First-principles data

Sn₂SbBr in P-6m2 by DFT-r2SCAN → atomic volume 32 Å3/atom
SnZn₂CdO₄ in Pm by MS2 (remark: doubtful: it includes the strain energy of another functional's geometry) → formation energy per atom -1.2 eV atom⁻¹
S in Pm-3m, +0.5% uniaxial strain along [111] by AM05 (remark: doubtful: the k-mesh, or the interpolation on it, may be too coarse) → strain energy -0.126 meV atom⁻¹, σ (uniaxial, tension positive) -0.195 GPa
In₄Sb₃N in P-43m by SevenNet-l3i5 (machine-learned potential) → formation energy per atom 0.1 eV atom⁻¹
CdZnSeTe in P3m1 by PET-OMat-S (machine-learned potential) → atomic volume 30 Å3/atom
Sc₂InAlO₆ in R3, +1% biaxial strain in the (0001) plane by DFT-PBEsol → theoretical min. direct gap 3.758 eV
CaSi₂ in P4₃32, on the lattice of SrSi2 by PET-OMat-S (machine-learned potential) → G_H 14.66 GPa, Young's modulus (Voigt–Reuss–Hill average) 39.47 GPa, second-order elastic constant C11 52.61 GPa, second-order elastic constant C12 37.85 GPa, second-order elastic constant C44 23.14 GPa, Voigt-Reuss-Hill Poisson ratio ν_VRH 0.346
Ba₂FeCoO₆ in Fm-3m by PET-OMat-S (machine-learned potential) (remark: without LO-TO splitting) → highest optical phonon frequency at Γ 408 1/cm